With r2SCAN+rVV10, we obtain for C17H14O6S (space group P-1, #2) an electron m* (∥ a) of 1.7 m_e and an effective mass of electrons at an angle of 4° to the crystallographic b axis of 9.2 m_e.